* wurtzite AlN (P63mc), Be on Al's site next to Hf on Al's site, charge -1, spin 1/2, about C1 symmetry, nucleus: Al with 4 N at 1.88 to 1.92 Å, 3.0 Å from the atom with the most spin: HSE06 ²⁷Al quadrupolar coupling constant -1.94 MHz, quadrupole asymmetry parameter 0.29, Voronoi spin population of the atom 0.101 electrons, s contribution to the site's PAW-sphere spin magnetisation 0.001 electrons, p-projected spin magnetization within the atom's PAW sphere 0.011 electrons, N_d↑ − N_d↓ in the atom's PAW sphere 0.011 electrons